Calculations on the (100) surface of Pb2SnSSe2 in Imm2 (8.4 Å film) with r²SCAN yield an IP of 4.56 eV.
Calculations on the (11-20) surface of LaAuO in R-3m (6.1 Å film) with r2SCAN+D3(BJ)-ATM yield an IP of 3.62 eV.
Calculations on a nanosheet of InSnCrF6 in P3 (1 layer) with r2SCAN+rVV10 (remark: doubtful) yield an IP of 7.93 eV.
With LDA, we obtain for the (010) surface plane of HfO2 in C2/m (11.8 Å film) an IP of 6.87 eV.
Calculations on the (001) surface plane of SrP2 in P21/c (5.9 Å film) with LDA yield an IP of 3.90 eV.
Calculations on the (001) surface of ZnMoO4 in P2/c (4.9 Å film) with HSE06 yield an IP of 8.92 eV.
With TM, we obtain for the (11-20) surface plane of RbNaTlBi in R3m (7.9 Å film) an IP of 3.03 eV.
With mTASK, we obtain for a nanosheet of Ga4TeSeS2 in Pm (2 layers) (remark: doubtful) an IP of 5.10 eV.
With PBEsol, we obtain for the (010) surface plane of Be2ZnSe3 in Cc (16.9 Å film) an IP of 5.79 eV.
With PBEsol, we obtain for the (11-20) surface plane of MgHg2ZnS4 in R3m (4.0 Å film) an IP of 5.93 eV.
Calculations on the (101) surface plane of BaIn2Te4 in P4/nbm (8.1 Å film) with PBEsol yield an IP of 5.16 eV.
Calculations on a sheet of Sc2S2BrI with HISS (remark: doubtful) yield an IP of 7.26 eV.
With PBEsol, we obtain for the (110) surface plane of CaCuBi in F-43m (4.7 Å film) an IP of 2.99 eV.
With HSE06, we obtain for the (100) surface plane of BaSrZnP2 in Cmc21 (6.4 Å film) an IP of 3.91 eV.
With HISS+SOC, we obtain for the (100) surface of BaSnNb2O8 in C2/m (9.0 Å film) an IP of 7.55 eV.
Calculations on the (110) surface plane of Ba2MgBi2 in Cmc21 (14.4 Å film) with PBEsol yield an IP of 2.88 eV.
Calculations on the (001) surface plane of CsLiCu2Br4 in I222 (13.5 Å film) with r²SCAN yield an IP of 5.43 eV.
Calculations on a sheet of Sc2Sb2Se3Te3 with HSE06 (remark: doubtful) yield an IP of 5.32 eV.
With HISS, we obtain for the (100) surface plane of Ba2CrO3F in P4/nmm (5.9 Å film) an IP of 4.06 eV.
Calculations on I_{Br} in a sheet of YFBr2 (1 in 18) with PBEsol yield an IP of 7.08 eV.
With PBEsol, we obtain for the (11-20) surface of BiInO3 in R3c (11.7 Å film) an IP of 5.91 eV.
With TM, we obtain for the (010) surface plane of ZnInNO in Pmc21 (5.8 Å film) (remark: doubtful: the cells may differ in a second way, such as a distortion that only some of them made, so their differences needn't come from the stated change) an IP of 5.23 eV.
Calculations on Cl_{Br} in a sheet of Sr2SeBr2 (1 in 14) with r²SCAN (remark: doubtful) yield an IP of 7.00 eV.
With PBEsol, we obtain for the (110) surface plane of CdSiP2 chalcopyrite (14.0 Å film) an IP of 5.53 eV.
Calculations on a sheet of ScSbSe2Te with MVS (remark: doubtful) yield an IP of 5.14 eV.
Calculations on the (010) surface of orthorhombic ZnGeN2 in Pna21 (16.0 Å film) with HSE06 yield an IP of 6.85 eV.
With HLE16, we obtain for the (100) surface plane of Na4LiI5 in Immm (8.9 Å film) an IP of 6.94 eV.
Calculations on the (010) surface plane of In5NP2As2 in Cm (4.1 Å film) with PBEsol yield an IP of 5.41 eV.
With HISS, we obtain for the (11-20) surface plane of Ta2RuNiSi2 in R3m (8.1 Å film) an IP of 4.46 eV.
With HSE06, we obtain for the (0001) surface of Sr4HgPb2 in R-3m (9.2 Å film) an IP of 2.68 eV.
With HSE06, we obtain for the (11-20) surface plane of Mg2Cd3S3Se2 in R3m (8.3 Å film) an IP of 6.45 eV.
Calculations on a nanosheet of Ag2TeI6 with PBEsol+D3 yield an IP of 5.62 eV.